{"formula": "Mg2Cd2ZnTe5", "sg": "Cm", "case": "As substituting for Te (site 1 of 5), 1 in 15", "xc": "r2SCAN", "substitution energy [eV]": 1.94}
{"formula": "CaMg₃Zn₈", "sg": "Cm", "xc": "OFR2", "density of states within about 0.4 eV of the Fermi level [states/eV per atom]": 0.302}
{"formula": "(110) CuMg₄O₅ surface", "sg": "I4/mmm", "case": "film thickness 6.3 Å", "xc": "PBEsol", "density of states within about 0.2 eV of the Fermi level [states/eV per atom]": 0.283, "spin polarisation near the Fermi level [%]": -44.60, "largest spin moment on one atom [μB]": 0.577}
{"formula": "Al₃As₄Ga₂Sb", "sg": "Imm2", "xc": "HSE06", "computed smallest direct gap [eV]": 1.506}